Calculated properties

Task: estimate the r2SCAN+rVV10 result for MeCHO adsorbed on α-cristobalite SiO2(101) with 4.9 single silanols per nm² (adsorbed without dissociation, 0.61/nm²) (remark: at best metastable, as a reacted form is lower in r2SCAN+rVV10).
Answer: deformation energy of the surface 0.25 eV, deformation energy of the adsorbate 0.02 eV, interaction energy of the deformed adsorbate and surface -1.01 eV and nonlocal dispersion term of the adsorption energy -0.16 eV

Q: What does r2SCAN+rVV10 give for adsorbed PH3 on Si(111):Cl with every surface Si site bearing one Cl (adsorbed without dissociation, 0.87/nm²)?
A: The deformation energy of the surface is 0.00 eV, the deformation energy of the adsorbate is 0.00 eV, the interaction energy of the deformed adsorbate and surface is -0.14 eV, the nonlocal dispersion term of the adsorption energy is -0.09 eV, the zero-point energy change on adsorption is 0.02 eV and the highest harmonic wavenumber of the adsorbate is 2401 cm-1.